First-principles data

DFT-r2SCAN run on A15 niobium-germanium (remark: doubtful) finished: DOS within ~0.4 eV of EF = 0.993 states/eV per atom
MACE-MPA-0 (machine-learned potential) run on Co2IrPtSi4 (No. 6), 2/2 superlattice finished: formation energy per atom = -0.62 eV/atom
DFT-PBE run on AsGaInP (No. 6) finished: average distance from Ga to its 4 nearest neighbors = 2.488 Å
DFT-r2SCAN run on AuRbTe (No. 51) (remark: doubtful: it includes the strain energy of another functional's geometry) finished: formation energy per atom = -0.79 eV/atom
PBE+D3(BJ) run on HfSTe, sheet, two layers, turned 180°, Te over S finished: cell length a = 3.750 Å, mean nearest-neighbour distance = 2.653 Å, vertical height h between the lowest and highest atoms = 10.09 Å, vertical separation of the two layer centers = 6.860 Å
MS2 run on GaSbSe2Te, atomically thin sheet, bilayer, one layer rotated by 180°, Se directly above Se (remark: doubtful) finished: work function φ = 4.27 eV
DFT-HSE06 run on Bi2Te3, sheet, two layers, turned 180°, Te over a deeper Te finished: calculated band gap = 0.98 eV
DFT-PBEsol run on IrPd (No. 47), 3/3 superlattice finished: DOS within ~0.4 eV of EF = 1.201 states/eV per atom, polycrystalline shear modulus in the Voigt-Reuss-Hill approximation = 131.4 GPa, Young's modulus E in the Hill approximation = 341.7 GPa, unscreened plasma energy averaged over polarisation directions = 6.098 eV, direction-averaged ρλ = 5.887 10⁻¹⁶ Ω m², Hill-averaged Poisson ratio = 0.300
optB88-vdW run on HfN4TiZr2 (No. 25), 2/2 superlattice finished: DOS within ~0.4 eV of EF = 0.289 states/eV per atom
optB88-vdW run on AlInO3, atomically thin sheet, double layer, interlayer rotation 180°, O at the Al top site (remark: doubtful) finished: work function φ = 8.22 eV
optB88-vdW run on TiPtSi2 (Pmn21) finished: DOS within ~0.4 eV of EF = 0.417 states/eV per atom
PET-OMat-S (machine-learned potential) run on Ag2Th (No. 191) finished: bulk modulus K = 81 GPa